Computed values

Task: estimate the DFT-PBEsol result for GaAl3B2N6 (P3m1) (at 8 GPa).
Answer: change in cell volume -3.311 %

Q: What does MACE-MPA-0 (machine-learned potential) give for Mo1 Si6 Ta2 (C222, no. 21)?
A: The atomic volume is 14.1 Å3/atom.

Task: estimate the PET-MAD-S 1.6 (machine-learned potential) result for rock-salt PbS (ε = +2.4% along [001], all other strain components zero).
Answer: energy difference ΔE with respect to the unstrained lattice 5.627 meV/atom and uniaxial stress (tension positive) 2.693 GPa

Q: What does PET-OMat-S (machine-learned potential) give for Ge4 Si3 Sn1 (Pmm2, no. 25)?
A: The lowest ω_opt(Γ) (< 0 if imaginary) is 58.41 1/cm.